Calculated properties

adsorbed SiH<sub>4</sub> on Mo(321) with preadsorbed Cl at 7.2 atoms/nm², 1.11 nm² of surface per periodic cell; RPBE//rev-vdW-DF2 (remark: the same calculation in rev-vdW-DF2 missed its lab check on clean surfaces; an adsorbed state may be short-lived; it may split as it lands); E<sub>ads</sub> (negative if bound) 0.21 eV
adsorbed Ru(CO)<sub>5</sub> on Ru(0001) with preadsorbed H at 7.5 atoms/nm², 1.59 nm² of surface per periodic cell; rev-vdW-DF2 (remark: this method missed its lab check on clean surfaces; a ligand is bound by another atom than usual; it may split as it lands); E<sub>ads</sub> (negative if bound) -4.34 eV